Computed values

When CaCuAs (P6_3/mmc) is calculated with MS0, the formation energy from the elements is -0.84 eV atom⁻¹.

When Mg3Au2Cu (Cmmm) is calculated with HSE06, the formation energy from the elements is -0.43 eV atom⁻¹.

We ran vdW-DF-cx on HfNi5 (Cmmm) (remark: doubtful: it includes the strain energy of another functional's geometry) and found that its formation energy from the elements is -0.33 eV atom⁻¹.

We ran HSE06 on Hg5ZnS5Te (Cm) and found that its formation energy from the elements is -0.27 eV atom⁻¹.

We ran PBEsol on Hf3ZrNi2Ga6 (R3m) and found that its formation energy from the elements is -0.55 eV atom⁻¹.

We ran RPA@r²SCAN on GaB3P4 (Cm) and found that its formation energy from the elements is -0.30 eV atom⁻¹.

When Li2MgCdP2 (P-4m2) is calculated with r2SCAN, the formation energy from the elements is -0.74 eV atom⁻¹.

When Sc2HfMn (P4/mmm) is calculated with HSE06 (remark: doubtful), the formation energy from the elements is 0.04 eV atom⁻¹.

When Li2RuZnC6N6 (Fm-3m) is calculated with rSCAN (remark: doubtful: it includes the strain energy of another functional's geometry), the formation energy from the elements is 0.01 eV atom⁻¹.

We ran r2SCAN on SrLa2 (I4/mmm) and found that its formation energy from the elements is 0.07 eV atom⁻¹.

We ran PBEsol+SOC on NaMg2InSe3S (Cm) (remark: doubtful: it includes the strain energy of another functional's geometry) and found that its formation energy from the elements is -1.01 eV atom⁻¹.

We ran HSE06 on thortveitite-type scandium pyrogermanate and found that its formation energy from the elements is -2.67 eV atom⁻¹.

When SrS3 (strontium trisulfide) (Aea2) is calculated with PBEsol+D3(BJ), the formation energy from the elements is -1.26 eV atom⁻¹.

When Hf2N (dihafnium nitride) (R-3m) is calculated with PBEsol, the formation energy from the elements is -1.27 eV atom⁻¹.

When Mg3Pt2In (P4/mmm) is calculated with MACE-MPA-0 (machine-learned potential), the formation energy from the elements is -0.62 eV atom⁻¹.

We ran PET-MAD-S 1.6 (machine-learned potential) on ordered In0.8Ga0.2Sb (I-4) and found that its formation energy from the elements is -0.23 eV atom⁻¹.

When VNbW2C2 (Pm) is calculated with r2SCAN, the formation energy from the elements is -0.34 eV atom⁻¹.

When Ca3Mg3In2 (P-62m) is calculated with PBEsol, the formation energy from the elements is -0.24 eV atom⁻¹.

When CaRu2P2 (I4/mmm) is calculated with PBEsol, the formation energy from the elements is -0.98 eV atom⁻¹.

When Ba2NH (P-3m1) is calculated with vdW-DF2, the formation energy from the elements is -0.91 eV atom⁻¹.

We ran PBEsol on NaAgC2 (P4/mmm) and found that its formation energy from the elements is 0.49 eV atom⁻¹.

We ran r2SCAN on KLi2SbSe3S (Cm) and found that its formation energy from the elements is -0.98 eV atom⁻¹.

We ran HSE06 on TaW3CN3 (P3m1) and found that its formation energy from the elements is 0.01 eV atom⁻¹.

When Nb2Ru6B (Fm-3m) is calculated with SCAN+rVV10, the formation energy from the elements is -0.35 eV atom⁻¹.

We ran r2SCAN on LaMoN3 (Pmc2_1) and found that its formation energy from the elements is -1.09 eV atom⁻¹.

When BaCuSi2 (R-3m) is calculated with PET-OMAD-S (machine-learned potential), the formation energy from the elements is -0.32 eV atom⁻¹.

When NbW2Si6 (C222) is calculated with MS2 (remark: doubtful: it includes the strain energy of another functional's geometry), the formation energy from the elements is -0.24 eV atom⁻¹.

We ran r²SCAN-L on BaCuAs (P-6m2) and found that its formation energy from the elements is -0.87 eV atom⁻¹.

When LaPd (Cmcm) is calculated with r2SCAN, the formation energy from the elements is -0.85 eV atom⁻¹. When it is measured, the formation enthalpy is -150 kJ/mol (298 K, high temperature calorimetry).

We ran HSE06 on TaAl5 (Cm) (remark: doubtful: it includes the strain energy of another functional's geometry) and found that its formation energy from the elements is -0.15 eV atom⁻¹.

We ran MACE-MPA-0 (machine-learned potential) on TaW4Ru (P-3m1) and found that its formation energy from the elements is 0.00 eV atom⁻¹.

When NaAgF2 (P2_1/m) is calculated with HSE06 (remark: doubtful: it includes the strain energy of another functional's geometry), the formation energy from the elements is -1.94 eV atom⁻¹.